We ran PBEsol on Y3InN (Pm-3m) (remark: doubtful: two programs disagree under PBEsol) and found that its cell volume per atom is 22 Å^3/atom. We ran PBEsol on orthorhombic ordered NaGaSe0.5Te1.5 (Fmm2) (biaxial ε∥ = +1.2%, (010) plane) and found that its reciprocal of the direction-averaged inverse hole effective mass is 0.483 m0, its strain energy is 1.297 meV atom⁻¹ and its mean in-plane stress σ∥ (positive = tensile) is 0.747 GPa. We ran HSE06 on tetragonal ordered Ba0.5Sr0.5TiSn2O6 (I4mm) (biaxial ε∥ = +2%, (001) plane) and found that its calculated energy band gap is 2.5 eV. We ran rSCAN on Au6InSn (Cmmm) (+0.75% shear strain between [100] and [010]) and found that its reflectivity at 589 nm is 74.15 %, its n at 589 nm is 1.695, its Im(ñ) at 589 nm is 4.355, its n at 193 nm is 1.180 and its Im(ñ) at 193 nm is 1.761. We ran BEEF-vdW on monoclinic Na2HgSiS3Se (Cm) and found that its electron effective mass m* is 0.22 m0. When orthorhombic AsOF (Pnma) is calculated with rev-vdW-DF2, the calculated lowest direct bandgap is 4.258 eV. We ran r²SCAN on orthorhombic TiMoNiGa5 (Pmm2) and found that its a-axis length is 3.635 Å, its unit cell dimension b is 3.726 Å, its c-axis lattice parameter is 8.605 Å, its mass density is 7.852 g/cm^3 and its avg. NN distance rNN is 2.596 Å. When rhombohedral PdCu2In2 (R-3m) is calculated with HSE06, the bulk elastic modulus is 106 GPa. We ran LAK on orthorhombic SrMg2Pd (Cmcm) (lattice parameters set to SrMg2Cu values) (remark: doubtful: the k-mesh, or the interpolation on it, may be too coarse) and found that its D(E) averaged from about 0.2 eV below to about 0.2 eV above EF is 0.621 states/eV per atom. We ran r²SCAN on orthorhombic ordered Cs0.5Rb1.5PBr5 (Pmm2) and found that its cell volume per atom is 37 Å^3/atom. We ran PET-OMat-S (machine-learned potential) on Ta2GaC MAX phase and found that its cell volume per atom is 14 Å^3/atom. When rhombohedral InGaZnO4 (R3m) ((11-20) biaxial strain, ε∥ = +3%, ε⊥ = 0) is calculated with r²SCAN (remark: doubtful: two programs disagree under PBEsol), the strain energy is 23.95 meV atom⁻¹. When monoclinic Ti2SnPtS8 (P2/m) (biaxial ε∥ = +1%, (001) plane) is calculated with r2SCAN+D3(BJ), the largest Sn–ligand distance in the first coordination shell is 2.576 Å and the strain perpendicular to the (001) plane is -0.922 %. When tetragonal CoNi2In (I-4m2) is calculated with optB86b-vdW+SOC, the D(E) averaged from about 0.2 eV below to about 0.2 eV above EF is 1.393 states/eV per atom, the maximum site-projected spin moment is 1.259 Bohr magnetons and the maximum absolute local orbital moment is 0.085 Bohr magnetons. When trigonal MnNi3Ga2 (P-3m1) (magnetic configuration: parallel) is calculated with PBEsol, the total magnetic moment per atom is 0.6 Bohr magnetons per atom. We ran r²SCAN on AuPdCo6In4 (P3m1) and found that its ΔEf is 0.1 eV per atom.